Calculations on iridium platinum germanide (IrPtGe₄) (space group I4₁/amd) with DFT (PBEsol) yield a formation enthalpy of -0.3 eV per atom. With DFT-LDA, we obtain for Zn₂SiO₄ (space group R3̄) (remark: doubtful: it includes the strain energy of another functional's geometry) a formation enthalpy of -2.4 eV per atom. When Zn2SiO4 (R-3) is measured, the formation enthalpy is -1636.5 kJ/mol (willemite, 298 K). With r2SCAN+D3(BJ), we obtain for an atomically thin sheet of HfTaSe₂Te₂ (space group Cm) (1L) a formation enthalpy of -0.8 eV per atom. With rVV10, we obtain for a sheet of Pd3V2S8 (space group P-3m1) (1 layer) a formation enthalpy of -0.6 eV per atom. With WC, we obtain for indium gallium aluminum oxide (InGaAl₂O₆) (space group C2/c) (remark: doubtful: it includes the strain energy of another functional's geometry) a formation enthalpy of -2.3 eV per atom. With SCAN+rVV10, we obtain for Sb₂SeTe₂ (space group C2/m) (remark: doubtful: it includes the strain energy of another functional's geometry) a formation enthalpy of -0.1 eV per atom. With PET-OMAD-S+D3(BJ) (machine-learned potential), we obtain for In₃Ga₂P₂Sb₃ (space group R3m) a formation enthalpy of 0.0 eV per atom. Calculations on Zn₅Cd₃Hg₂Se₂Te₈ (space group Pm) with DFT-LDA (remark: doubtful: it includes the strain energy of another functional's geometry) yield a formation enthalpy of -0.3 eV per atom. With DFT (PBEsol), we obtain for the Co-Ni-Ag compound Co₅Ni₃Ag₂ (space group P3m1) a formation enthalpy of 0.2 eV per atom. With r2SCAN+D3(BJ), we obtain for an atomically thin sheet of Sc₂BiSbTe₆ (space group Pm) (1L) a formation enthalpy of -0.7 eV per atom. With MACE-MPA-0 (machine-learned potential), we obtain for Ta₃TeSe₅ (space group Cm) (remark: doubtful: it includes the strain energy of another functional's geometry) a formation enthalpy of -0.7 eV per atom. With DFT (PBEsol), we obtain for LaSc3Co4Ge2Si2 (space group I4mm) a formation enthalpy of -0.7 eV per atom. Calculations on HfCuSiAs (space group P4/nmm) with r2SCAN+SOC yield a formation enthalpy of -0.6 eV per atom. With MS-B86bl, we obtain for ZnSnSCl₂ (space group Cmcm) (remark: doubtful: it includes the strain energy of another functional's geometry) a formation enthalpy of -0.7 eV per atom. Calculations on TaNbTe8 (space group P422) with PET-OMAD-S (machine-learned potential) yield a formation enthalpy of -0.3 eV per atom. With DFT-LDA, we obtain for PbSn₃SeS₃ (space group Cm) (remark: doubtful: it includes the strain energy of another functional's geometry) a formation enthalpy of -0.6 eV per atom. With DFT (PBEsol), we obtain for lanthanum aluminum antimonide (La₆AlSb₂) (space group P6̄2m) a formation enthalpy of -0.7 eV per atom. Calculations on MgYAl4 (space group Immm) with DFT (PBEsol) yield a formation enthalpy of -0.3 eV per atom. Calculations on sodium copper zirconium sulfide (Na₂Cu₂ZrS₄) (space group C2/m) with SevenNet-0+D3(BJ) (machine-learned potential) yield a formation enthalpy of -1.1 eV per atom. With PET-OMat-S (machine-learned potential), we obtain for nickel copper tin antimonide (Ni₂Cu₄Sn₇Sb) (space group Pm) a formation enthalpy of -0.1 eV per atom. Calculations on Fr4OCl2 (space group I4/mmm) with N12 (remark: doubtful: it includes the strain energy of another functional's geometry) yield a formation enthalpy of -1.3 eV per atom. Calculations on HfTe4 (space group P4/mcc) with PET-OMAD-S (machine-learned potential) yield a formation enthalpy of -0.5 eV per atom. With hybrid DFT (HSE06), we obtain for Ga₃AlBAs₅ (space group Cm) a formation enthalpy of -0.3 eV per atom. Calculations on an atomically thin sheet of Ge₂SnF₈ (space group C2/m) (1L) with r2SCAN+rVV10 yield a formation enthalpy of -2.4 eV per atom. Calculations on CsPbCl₂Br (space group P4/mbm) with MACE-MPA-0 (machine-learned potential) yield a formation enthalpy of -1.6 eV per atom. Calculations on Mg₂Cu₂HfSiO₈ (space group C2/m) with hybrid DFT (HSE06) (remark: doubtful: it includes the strain energy of another functional's geometry) yield a formation enthalpy of -2.3 eV per atom. Calculations on As₄S₃O (space group P1) with rVV10 yield a formation enthalpy of -0.3 eV per atom. Calculations on chalcopyrite AgInSe₂ with DFT (r2SCAN) yield a formation enthalpy of -0.5 eV per atom. In the lab, AgInSe2 (I-42d) shows a formation enthalpy of -241.8 kJ/mol. Calculations on the Ti-Rh compound Ti₇Rh (space group Immm) with DFT (PBEsol) yield a formation enthalpy of -0.2 eV per atom. Calculations on Y₄Ni₂Si₃Ge (space group Cm) with rVV10 (remark: doubtful: it includes the strain energy of another functional's geometry) yield a formation enthalpy of -0.7 eV per atom. With DFT (r2SCAN), we obtain for the Ba-Ca-Mg-Bi compound Ba₃CaMg₄Bi₈ (space group I4mm) a formation enthalpy of -0.8 eV per atom. With PET-OMat-S (machine-learned potential), we obtain for CaZn2Al2 (space group P4/nmm) a formation enthalpy of -0.3 eV per atom.